An O atom (bonded to 1 In and 2 Ga at 1.86 to 2.16 Å) in amorphous InGaZnO4 (a-InGaZnO4) (non-defective cell, melt-quench realization 6) was studied in HSE06 on r²SCAN geometries (remark: such values missed their lab check; a learned potential made the glass), where its quadrupole coupling C_Q of ¹⁷O equals 5.91 MHz.